## SiGe3O8 in P-4m2
rigid-ion Morse (force field) results
remark: doubtful: the cell and its end members may not have kept one structure
energy of mixing ΔE_mix (reference states: SiO2 and GeO2, both in space group Fd-3m): 7.212 meV atom⁻¹

## Si3GeO8 in P-4m2
DFT-PBE results
remark: doubtful: the cell and its end members may not have kept one structure
energy of mixing ΔE_mix (reference states: SiO2 and GeO2, both in space group Fd-3m): 6.838 meV atom⁻¹